Simulation summary

* ZnBe3O4 (I-42m), interstitial K: r2SCAN meta-GGA (remark: with one Be atom pushed out of its site) change in cell volume induced by one extra potassium atom 27.6 Å³
* Ruddlesden–Popper Sr4Ti3O10, K interstitial: r2SCAN meta-GGA change in cell volume induced by one extra potassium atom 15.3 Å³, M_tot(host cell + one K atom) − M_tot(host cell) 0.00 μB